Calculations on a T-phase (P42/nmc) ZrO₂ (112) film with 8 layers of metal ions and vacuum on both sides (indexed on a 3.6 × 3.6 × 5.2 Å cell, with 2 H2O taken up on each face per 37 Å² cell) with r2SCAN+rVV10 (remark: not checked against measurements; it may have no barrier to the lower form; sensitive to the arrangement of H; only metastable) yield a magnitude of the vacuum potential step across the slab of 0.00 eV and a change in ionization potential relative to the bare film (from the bulk VBM, averaged over both surfaces) of 0.72 eV.

Calculations on a freestanding HfO₂ membrane with (011) faces and 8 cation layers, derived from the monoclinic P21/c polymorph (with 2 H2O taken up on each face per 37 Å² cell) with PBEsol on r2SCAN+rVV10 geometries (remark: not checked against measurements; sensitive to the arrangement of H) yield a magnitude of the vacuum potential step across the slab of 0.01 eV.

Calculations on a free-standing (112) film of 6 cation layers cut from anatase (I41/amd) TiO2 (with 3 H2O taken up on each face per 29 Å² cell) with r2SCAN+rVV10 (remark: not checked against measurements; some molecules are loosely bound and turn easily; sensitive to the arrangement of H) yield a magnitude of the vacuum potential step across the slab of 0.01 eV and a change in ionization potential relative to the bare film (from the bulk VBM, averaged over both surfaces) of -1.10 eV.

Calculations on an isolated AlN(101̄0) slab of 6 cation planes built from the P6_3mc wurtzite phase (2×1 cell, with 2 H2O taken up on each face per 31 Å² cell) with r2SCAN+rVV10 (remark: not checked against measurements; sensitive to the arrangement of H) yield a magnitude of the vacuum potential step across the slab of 0.00 eV and a change in ionization potential relative to the bare film (from the bulk VBM, averaged over both surfaces) of 0.82 eV.